Within DFT-LDA, Mg₃CdZr₄Zn₄ (I4mm, tetragonal) (remark: doubtful: it includes the strain energy of another functional's geometry) is found to have a ΔE_mix vs. P4/nmm MgZrZn and P4/nmm CdZrZn of -21.56 meV/atom.